According to r2SCAN with HSE06 band edges, interstitial H in FeAsS (P21/c) (in the growth that favours it most) has a formation energy in the +1 charge state with the Fermi level at the valence band maximum of 0.84 eV and a formation energy in the 0 charge state with the Fermi level at the valence band maximum of 1.95 eV.
At the PBE0 level, a pair made of an Ag-for-Zn substitution and a Na-for-Zn substitution in O1 Zn1 (remark: a level of Na_Zn may be missing) shows a binding energy for Ag_{Zn}⁺ + Na_{Zn}⁻ -> (Ag_{Zn}-Na_{Zn})⁰ (isolated defects minus complex) of 0.59 eV, a binding energy for Ag_{Zn}⁰ + Na_{Zn}⁻ -> (Ag_{Zn}-Na_{Zn})⁻ (isolated defects minus complex) of 0.20 eV and a binding energy for Ag_{Zn}⁻ + Na_{Zn}⁻ -> (Ag_{Zn}-Na_{Zn})²⁻ (isolated defects minus complex) of -0.50 eV.